First-principles data

r²SCAN gives a Ga atom (neighbours O at 1.91, 1.95, 1.97, 1.97, 1.99 and 2.32 Å; nearest metal Ga at 2.80 Å; 2.36 Å from the defect) at interstitial H (charge +1; as a hydroxyl; nearest metals Ga at 2.3 Å, Ga at 2.4 Å, Ga at 2.7 Å, Ga at 2.9 Å and Ga at 3.1 Å) in a-Ga-Zn-O (cation ratio Ga:Zn = 5:1) (remark: such values missed their lab check; a learned potential made the glass) a ⁷¹Ga C_Q of 11.0 MHz and an asymmetry parameter of the nuclear quadrupole interaction of 0.04.